Relaxed structures from a DFT study of the aqueous cleavage of the Hf-O bond of Hf(OSiH3)2(OH)-OSiH3 (a cluster model of a silicate of Hf) by HCl; 3 further explicit waters, its parts already together

They can include metastable forms and fragments. Learned potentials proposed many of the starting structures.

The reactants' complex (1 Cl, 17 H, 1 Hf, 7 O and 3 Si atoms, singlet), relaxed in B3LYP-D4 in a continuum of water:
29
pbc="F F F"
O 1.351 0.07 2.86
Hf 0.386 -0.066 1.131
O 1.846 -0.569 -0.135
Si 3.027 -1.495 -0.768
O -0.399 -1.884 1.367
Si -1.258 -3.183 0.891
O -0.736 0.247 -0.839
Si -0.183 0.004 -2.415
Cl -3.258 1.851 -0.406
O -0.685 3.618 -0.772
O -1.578 0.766 1.96
O 0.762 2.121 0.818
H 1.955 0.738 3.21
H 2.626 -2.927 -0.784
H 4.276 -1.369 0.03
H 3.319 -1.076 -2.164
H -1.071 -3.441 -0.562
H -2.71 -2.975 1.142
H -0.824 -4.392 1.64
H 0.946 0.914 -2.695
H -1.326 0.309 -3.304
H 0.227 -1.407 -2.555
H -1.614 0.727 -0.752
H -1.563 3.172 -0.746
H -0.406 3.573 -1.7
H -2.112 0.129 2.464
H -2.2 1.183 1.307
H 0.971 2.664 1.594
H 0.231 2.698 0.183

The products' complex (1 Cl, 17 H, 1 Hf, 7 O and 3 Si atoms, singlet), relaxed in B3LYP-D4 in a continuum of water:
29
pbc="F F F"
O -1.449 -0.071 -1.28
Hf -0.549 1.172 0.046
O 0.976 -0.008 0.55
Si 2.023 -0.963 1.349
O 0.346 2.354 -1.282
Si 0.727 3.747 -2.036
O -0.986 -2.613 -0.9
Si 0.317 -3.307 -1.646
Cl -2.505 2.773 0.327
O -1.525 -2.48 1.759
O -1.628 0.134 1.744
O 0.28 2.527 1.74
H -1.674 0.183 -2.186
H 3.363 -0.914 0.706
H 1.562 -2.376 1.352
H 2.168 -0.521 2.763
H -0.443 4.286 -2.781
H 1.169 4.775 -1.056
H 1.832 3.521 -3.006
H 0.637 -4.542 -0.894
H 1.487 -2.394 -1.645
H -0.003 -3.658 -3.054
H -1.187 -1.643 -1.097
H -1.285 -2.642 0.812
H -0.782 -2.831 2.274
H -2.537 0.391 1.962
H -1.581 -0.875 1.802
H 0.004 3.457 1.799
H 1.242 2.519 1.875

An intermediate (1 Cl, 17 H, 1 Hf, 7 O and 3 Si atoms, singlet), relaxed in B3LYP-D4 in a continuum of water:
29
pbc="F F F"
O -1.536 -0.027 1.231
Hf 0.393 0.645 0.227
O 1.931 1.447 -0.766
Si 3.188 2.467 -0.929
O 1.343 0.399 1.972
Si 1.71 0.908 3.474
O 0.488 -1.228 -0.458
Si 0.507 -2.558 -1.391
Cl -0.479 2.939 0.961
O -2.915 -2.09 0.198
O -0.938 1.037 -1.566
O -2.75 -0.745 -2.213
H -2.863 -1.313 -1.416
H 4.027 2.071 -2.093
H 2.719 3.862 -1.15
H 4.047 2.454 0.286
H 2.606 -0.074 4.142
H 2.407 2.222 3.444
H 0.485 1.053 4.306
H -0.524 -3.532 -0.938
H 0.231 -2.225 -2.814
H 1.833 -3.228 -1.32
H -2.054 -0.803 0.884
H -2.174 0.612 1.584
H -3.793 -2.262 0.576
H -1.343 1.909 -1.692
H -1.625 0.351 -1.839
H -2.469 -1.345 -2.921
H -2.452 -2.944 0.222

An intermediate (1 Cl, 17 H, 1 Hf, 7 O and 3 Si atoms, singlet), relaxed in B3LYP-D4 in a continuum of water:
29
pbc="F F F"
O 1.372 1.468 0.277
Hf 0.421 -0.022 -0.749
O 1.629 -1.512 -0.205
Si 2.118 -2.749 0.734
O 1.124 0.351 -2.572
Si 1.112 0.141 -4.189
O -0.735 -0.468 1.185
Si -1.817 -1.658 1.676
Cl -1.347 -1.598 -1.716
O -1.988 2.793 1.18
O -1.229 1.512 -0.998
O 0.058 1.569 2.578
H 0.54 1.519 3.417
H 1.571 -4.038 0.235
H 3.602 -2.841 0.734
H 1.663 -2.564 2.139
H -0.194 0.553 -4.769
H 2.18 0.963 -4.816
H 1.351 -1.284 -4.543
H -1.283 -2.978 1.289
H -3.146 -1.425 1.075
H -1.903 -1.547 3.151
H -0.497 0.236 1.871
H 1.443 2.353 -0.112
H -1.9 3.757 1.12
H -1.532 2.031 -0.189
H -2.028 1.267 -1.489
H 0.731 1.661 1.845
H -1.316 2.511 1.841

The reactants' complex (1 Cl, 17 H, 1 Hf, 7 O and 3 Si atoms, singlet), relaxed in B3LYP-D4 in a continuum of water:
29
pbc="F F F"
O 1.853 -0.156 -0.8
Hf -0.203 0.437 0.037
O -2.002 0.516 0.876
Si -3.437 0.158 1.553
O -0.488 1.599 -1.546
Si -0.457 2.263 -3.032
O 0.758 1.715 1.228
Si 1.891 2.348 2.209
Cl 2.908 -2.657 0.662
O 0.468 -3.627 -1.071
O -0.784 -1.326 -1.228
O 0.28 -1.269 1.465
H -0.416 -1.932 1.606
H -3.499 -1.28 1.932
H -3.654 0.972 2.778
H -4.549 0.438 0.605
H -1.531 3.282 -3.167
H -0.662 1.224 -4.077
H 0.851 2.926 -3.285
H 1.842 3.834 2.167
H 3.254 1.916 1.794
H 1.675 1.916 3.616
H 2.517 0.553 -0.815
H 2.3 -0.947 -0.397
H -0.038 -4.293 -0.58
H -0.945 -1.16 -2.171
H -0.322 -2.221 -1.161
H 1.124 -1.776 1.32
H 1.267 -3.452 -0.52

A reactant or product on its own (1 Cl, 7 H, 1 Hf, 3 O and 2 Si atoms, singlet), relaxed in B3LYP-D4 in a continuum of water:
14
pbc="F F F"
O -1.034 2.557 -0.08
Hf -0.891 0.72 0.595
Cl -2.558 0.399 2.34
O 0.885 0.381 1.331
Si 2.409 -0.104 1.691
O -1.261 -0.492 -0.895
Si -1.396 -1.314 -2.305
H -0.478 3.32 0.135
H 2.597 -0.112 3.164
H 2.65 -1.472 1.166
H 3.393 0.827 1.083
H -2.679 -2.06 -2.33
H -1.364 -0.372 -3.453
H -0.274 -2.278 -2.443
